We ran r2SCAN+rVV10 on an O atom (bonded to N of the surface) of reacted O3 (split into H2NO (with NH2 from the slab, with no bond to the surface) and O2 (on Si)) on α-cristobalite SiO2(101) with 4.9 NH2 per nm² (coverage 0.61 per nm²) (remark: one of several forms of this termination; the surface is metastable, as it has a lower form; other products may be lower) and found that its r(O_ads–N_surf) is 1.28 angstrom and its height relative to the topmost heavy atom of the surface before adsorption is 1.3 angstrom.